DFT results

With r²SCAN, we obtain for the Pt-Cu-Zn compound PtCu4Zn5 [P4/mmm, tetragonal] an interband ε2 (3 eV) of 10 and an interband ε2 (5 eV) of 6.1.

With r²SCAN, we obtain for the Ni-Cu-Zn compound Ni2CuZn [Cm, monoclinic] an interband ε2 (0.5 eV) of 70, an interband ε2 (0.75 eV) of 40, an interband ε2 (1 eV) of 31, an interband ε2 (1.25 eV) of 27, an interband ε2 (1.5 eV) of 24 and an interband ε2 (2 eV) of 18.

With r²SCAN, we obtain for LaTiAsO2 [Cmcm] an interband ε2 (0.5 eV) of 12, an interband ε2 (0.75 eV) of 11, an interband ε2 (1 eV) of 8.8, an interband ε2 (1.25 eV) of 6.8, an interband ε2 (1.5 eV) of 5.7 and an interband ε2 (2 eV) of 6.7.

With r²SCAN, we obtain for the Pt-Cu-Zn compound PtCuZn2 [P4/mmm, tetragonal] an interband ε2 (0.5 eV) of 54, an interband ε2 (0.75 eV) of 39, an interband ε2 (1 eV) of 19, an interband ε2 (1.25 eV) of 11, an interband ε2 (1.5 eV) of 7.3 and an interband ε2 (2 eV) of 5.4.